[r2SCAN+rVV10] Rb2Ca2Si2O7 [P-31m]: mass density = 3.90 g/cc, energy above the convex hull of competing phases = 5 meV/atom, E_coh per atom = 5.73 eV atom⁻¹
[r2SCAN+U] orthorhombic CaZrO3 [Pnma]: mass density = 4.62 g/cc; vs measured: density = 4.621 g/cm³ (perovskite type, X-ray cell volume)
[GGA-PBEsol] Ti3MoGa2 [P-3m1]: mass density = 6.90 g/cc, energy above the convex hull of competing phases = -36 meV/atom, Fermi-level density of states = 0.46 per eV per atom
[r²SCAN] Hf4N3Si [P63/mmc, No. 194]: mass density = 12.35 g/cc, energy above the convex hull of competing phases = 126 meV/atom, E_coh per atom = 7.09 eV atom⁻¹, Fermi-level density of states = 0.35 per eV per atom
[r2SCAN+rVV10] AsInTe3 [P21/c, No. 14]: mass density = 5.51 g/cc, energy above the convex hull of competing phases = 142 meV/atom, E_coh per atom = 2.72 eV atom⁻¹
[r²SCAN] As32Be16RhSn15 [P2, No. 3]: mass density = 5.22 g/cc, energy above the convex hull of competing phases = 36 meV/atom, E_coh per atom = 3.47 eV atom⁻¹, Fermi-level density of states = 0.00 per eV per atom
[r2SCAN+rVV10] AuCsS3Si [C2/m, No. 12]: mass density = 4.49 g/cc, energy above the convex hull of competing phases = -5 meV/atom, E_coh per atom = 4.03 eV atom⁻¹
[r²SCAN] Ag6Pt5 [C2/m, No. 12]: mass density = 15.08 g/cc, energy above the convex hull of competing phases = 41 meV/atom, E_coh per atom = 4.18 eV atom⁻¹, Fermi-level density of states = 0.53 per eV per atom
[r2SCAN+rVV10] Gd3InN [Pm-3m, No. 221]: mass density = 8.71 g/cc, energy above the convex hull of competing phases = -76 meV/atom, E_coh per atom = 5.18 eV atom⁻¹, Fermi-level density of states = 0.31 per eV per atom
[r²SCAN] Al3Ca3N5 [P-1, No. 2]: mass density = 3.10 g/cc, energy above the convex hull of competing phases = -6 meV/atom, E_coh per atom = 5.12 eV atom⁻¹
[r²SCAN] FeGe3Mn2 [P3, No. 143]: mass density = 7.67 g/cc, energy above the convex hull of competing phases = 122 meV/atom, E_coh per atom = 3.80 eV atom⁻¹, Fermi-level density of states = 0.46 per eV per atom
[r²SCAN] Au5Sr7 [C2/m, No. 12]: mass density = 6.54 g/cc, energy above the convex hull of competing phases = 19 meV/atom, E_coh per atom = 3.17 eV atom⁻¹, Fermi-level density of states = 0.64 per eV per atom